r2SCAN + spin-orbit coupling gives LiSeH in Ama2, orthorhombic a valence-band spin splitting of 0.00 meV, a conduction-band spin splitting of 0.00 meV and a CB spin-splitting coefficient α of 0.14 eV Å.

r2SCAN + spin-orbit coupling predicts that W3MoS8 in P-6m2 has a valence-band spin splitting of 0.00 meV and a conduction-band spin splitting of 3 meV.

r2SCAN + spin-orbit coupling gives Ba₃Zr₂S₇ in Cmmm, orthorhombic a valence-band spin splitting of 0.00 meV, a valence-band spin-splitting constant of 0.00 eV Å, a conduction-band spin splitting of 0.00 meV and a CB spin-splitting coefficient α of 0.00 eV Å.

r2SCAN + spin-orbit coupling predicts that NaLiAg₂Cl₄ in Pmn2₁, orthorhombic has a valence-band spin splitting of 0.00 meV and a conduction-band spin splitting of 0.00 meV.

r2SCAN + spin-orbit coupling gives InSb2S4I in C2/m a valence-band spin splitting of 0.00 meV, a valence-band spin-splitting constant of 0.00 eV Å, a conduction-band spin splitting of 0.00 meV and a CB spin-splitting coefficient α of 0.00 eV Å.

r2SCAN + spin-orbit coupling gives BiZnF₅ in C2/c, monoclinic a valence-band spin splitting of 0.00 meV, a valence-band spin-splitting constant of 0.00 eV Å, a conduction-band spin splitting of 0.00 meV and a CB spin-splitting coefficient α of 0.00 eV Å.

r2SCAN + spin-orbit coupling gives C₁₀H₅Cl₂NO₂ in P1̄, triclinic a valence-band spin splitting of 0.00 meV, a valence-band spin-splitting constant of 0.00 eV Å, a conduction-band spin splitting of 0.00 meV and a CB spin-splitting coefficient α of 0.00 eV Å.

r2SCAN + spin-orbit coupling gives LiTlHgF₄ in P2₁/m, monoclinic a valence-band spin splitting of 0.00 meV, a valence-band spin-splitting constant of 0.00 eV Å, a conduction-band spin splitting of 0.00 meV and a CB spin-splitting coefficient α of 0.00 eV Å.

r2SCAN + spin-orbit coupling gives Rb₂SeF₆ in P3̄m1, trigonal a valence-band spin splitting of 0.00 meV, a valence-band spin-splitting constant of 0.00 eV Å, a conduction-band spin splitting of 0.00 meV and a CB spin-splitting coefficient α of 0.00 eV Å.

r2SCAN + spin-orbit coupling gives Ca₄GeN₄ in P1̄, triclinic a valence-band spin splitting of 0.00 meV, a valence-band spin-splitting constant of 0.00 eV Å, a conduction-band spin splitting of 0.00 meV and a CB spin-splitting coefficient α of 0.00 eV Å.

r2SCAN + spin-orbit coupling gives SrTeO₄ in C2/c, monoclinic a valence-band spin splitting of 0.00 meV, a valence-band spin-splitting constant of 0.00 eV Å, a conduction-band spin splitting of 0.00 meV and a CB spin-splitting coefficient α of 0.00 eV Å.

r2SCAN + spin-orbit coupling gives rhombohedral BaCN₂ a valence-band spin splitting of 0.00 meV, a valence-band spin-splitting constant of 0.00 eV Å, a conduction-band spin splitting of 0.00 meV and a CB spin-splitting coefficient α of 0.00 eV Å.

r2SCAN + spin-orbit coupling gives BaLaAuO₃ in Cmcm, orthorhombic a valence-band spin splitting of 0.00 meV, a valence-band spin-splitting constant of 0.00 eV Å, a conduction-band spin splitting of 0.00 meV and a CB spin-splitting coefficient α of 0.00 eV Å.

r2SCAN + spin-orbit coupling predicts that Y₂O₂S in P6₃/mmc, hexagonal has a valence-band spin splitting of 0.00 meV, a valence-band spin-splitting constant of 0.00 eV Å, a conduction-band spin splitting of 0.00 meV and a CB spin-splitting coefficient α of 0.00 eV Å.

r2SCAN + spin-orbit coupling predicts that CsTlGeS₃ in P1̄, triclinic has a valence-band spin splitting of 0.00 meV, a valence-band spin-splitting constant of 0.00 eV Å, a conduction-band spin splitting of 0.00 meV and a CB spin-splitting coefficient α of 0.00 eV Å.

r2SCAN + spin-orbit coupling predicts that LiGaCl₄ in P2₁/c, monoclinic has a valence-band spin splitting of 0.00 meV, a valence-band spin-splitting constant of 0.00 eV Å, a conduction-band spin splitting of 0.00 meV and a CB spin-splitting coefficient α of 0.00 eV Å.

r2SCAN + spin-orbit coupling predicts that Tl₃NpO₆ in Fm3̄m, cubic has a valence-band spin splitting of 0.00 meV, a valence-band spin-splitting constant of 0.00 eV Å, a conduction-band spin splitting of 0.00 meV and a CB spin-splitting coefficient α of 0.00 eV Å.

r2SCAN + spin-orbit coupling predicts that Ti3TeS8 in R-3m has a valence-band spin splitting of 0.00 meV, a valence-band spin-splitting constant of 0.00 eV Å, a conduction-band spin splitting of 0.00 meV and a CB spin-splitting coefficient α of 0.00 eV Å.

r2SCAN + spin-orbit coupling predicts that ZrP₂O₆F₂ in P3̄m1, trigonal has a valence-band spin splitting of 0.00 meV, a valence-band spin-splitting constant of 0.00 eV Å, a conduction-band spin splitting of 0.00 meV and a CB spin-splitting coefficient α of 0.00 eV Å.

r2SCAN + spin-orbit coupling predicts that RbAg₂Cl₃ in Immm, orthorhombic has a valence-band spin splitting of 0.00 meV, a valence-band spin-splitting constant of 0.00 eV Å, a conduction-band spin splitting of 0.00 meV and a CB spin-splitting coefficient α of 0.00 eV Å.

r2SCAN + spin-orbit coupling gives RbInSiO₄ in P31c, trigonal a valence-band spin splitting of 0.00 meV and a conduction-band spin splitting of 0.00 meV.

r2SCAN + spin-orbit coupling gives C5H7Cl2NO2 in P21/c a valence-band spin splitting of 0.00 meV, a valence-band spin-splitting constant of 0.00 eV Å, a conduction-band spin splitting of 0.00 meV and a CB spin-splitting coefficient α of 0.00 eV Å.

r2SCAN + spin-orbit coupling gives Ba₂Sr₅B₄S₁₃ in C2/c, monoclinic a valence-band spin splitting of 0.00 meV, a valence-band spin-splitting constant of 0.00 eV Å, a conduction-band spin splitting of 0.00 meV and a CB spin-splitting coefficient α of 0.00 eV Å.

r2SCAN + spin-orbit coupling predicts that MgInAlF6 in P312 has a valence-band spin splitting of 1 meV and a conduction-band spin splitting of 0.00 meV.

r2SCAN + spin-orbit coupling predicts that C8H8N2O2S4Zn in P-1 has a valence-band spin splitting of 0.00 meV, a valence-band spin-splitting constant of 0.00 eV Å, a conduction-band spin splitting of 0.00 meV and a CB spin-splitting coefficient α of 0.00 eV Å.

r2SCAN + spin-orbit coupling gives 8-MnP4 in C2/c a valence-band spin splitting of 0.00 meV, a valence-band spin-splitting constant of 0.00 eV Å, a conduction-band spin splitting of 0.00 meV and a CB spin-splitting coefficient α of 0.00 eV Å.

r2SCAN + spin-orbit coupling predicts that K₂ZnGeTe₄ in I4̄2m, tetragonal has a valence-band spin splitting of 0.00 meV, a conduction-band spin splitting of 3 meV and a CB spin-splitting coefficient α of 0.15 eV Å.

r2SCAN + spin-orbit coupling gives PON₃H₆ in P2₁/c, monoclinic a valence-band spin splitting of 0.00 meV, a valence-band spin-splitting constant of 0.00 eV Å, a conduction-band spin splitting of 0.00 meV and a CB spin-splitting coefficient α of 0.00 eV Å.

r2SCAN + spin-orbit coupling gives RbAlMo₂O₈ in P3̄m1, trigonal a valence-band spin splitting of 0.00 meV, a valence-band spin-splitting constant of 0.00 eV Å, a conduction-band spin splitting of 0.00 meV and a CB spin-splitting coefficient α of 0.00 eV Å.

r2SCAN + spin-orbit coupling gives RbTlS in P3m1, trigonal a valence-band spin splitting of 27 meV, a conduction-band spin splitting of 14 meV and a CB spin-splitting coefficient α of 0.46 eV Å.

r2SCAN + spin-orbit coupling predicts that Ag₂ZrCl₆ in R3̄, rhombohedral has a valence-band spin splitting of 0.00 meV, a valence-band spin-splitting constant of 0.00 eV Å, a conduction-band spin splitting of 0.00 meV and a CB spin-splitting coefficient α of 0.00 eV Å.

r2SCAN + spin-orbit coupling predicts that Li₂HPO₃·H₂O in P2₁/c, monoclinic has a valence-band spin splitting of 0.00 meV, a valence-band spin-splitting constant of 0.00 eV Å, a conduction-band spin splitting of 0.00 meV and a CB spin-splitting coefficient α of 0.00 eV Å.